First-principles data

Calculations on TaNi7 (Fm-3m) with PBEsol yield a net magnetic moment μ of 0.13 μ_B/atom.